Computed values

| Compound | Case | Method | Remark | ΔEB(Ga 1s, initial state) with respect to the pristine-film Ga average [eV] | Change in the atom's initial-state Ga 1s binding energy on introducing the defect [eV] |
|---|---|---|---|---|---|
| a-InGaO (In:Ga = 1:5) | Ga atom (bonded to 4 O; 2.70 Å from the defect) at an O vacancy (charge 0; the missing O was bonded to 1 In and 2 Ga; nearest metals Ga at 1.4 Å, In at 2.0 Å, Ga at 2.7 Å, Ga at 2.9 Å and Ga at 3.3 Å) | DFT (r2SCAN) | not checked against measurements; a learned potential made the glass; with the core hole its sign may differ | 0.26 | 0.37 |
| amorphous In-Ga oxide (In:Ga = 1:2) | Ga atom (bonded to 4 O; 3.87 Å from the defect) at an O vacancy (charge 0; the missing O was bonded to 3 In and 1 Ga; nearest metals Ga at 1.8 Å, In at 2.0 Å, In at 2.0 Å, In at 2.8 Å and In at 3.6 Å) | DFT (r2SCAN) | not checked against measurements; a learned potential made the glass; with the core hole its sign may differ | -0.06 | 0.03 |
| a-GaZnO (Ga:Zn = 5:1) | Ga atom (bonded to 5 O; to 4 O without the defect; 2.47 Å from the defect) at interstitial H (charge -1; as a hydroxyl; nearest metals Zn at 2.5 Å, Ga at 2.5 Å, Ga at 2.5 Å, Ga at 2.6 Å and Ga at 2.8 Å) | DFT (r2SCAN) | not checked against measurements; a learned potential made the glass; metals trap two of the electrons; includes a lasting rearrangement of the glass; without the cell's charged background, about 0.2 eV higher per unit of positive charge; with the core hole its sign may differ | 0.41 | -0.24 |
| a-InGaO (In:Ga = 1:1) | Ga atom (bonded to 5 O; 3.61 Å from the defect) at interstitial H (charge +1; as a hydroxyl; nearest metals Ga at 2.5 Å, In at 2.7 Å, In at 2.7 Å, Ga at 2.8 Å and In at 3.1 Å) | DFT (r2SCAN) | not checked against measurements; a learned potential made the glass; without the cell's charged background, about 0.2 eV higher per unit of positive charge; with the core hole its sign may differ | 0.58 | 0.01 |
| amorphous Ga2O3 | Ga atom (bonded to 4 O; to 5 O without the defect; 3.84 Å from the defect) at an O vacancy (charge 0; the missing O was bonded to 4 Ga; nearest metals Ga at 1.2 Å, Ga at 1.7 Å, Ga at 2.2 Å, Ga at 2.5 Å and Ga at 3.5 Å) | DFT (r2SCAN) | not checked against measurements; a learned potential made the glass; with the core hole its sign may differ | 0.10 | 0.11 |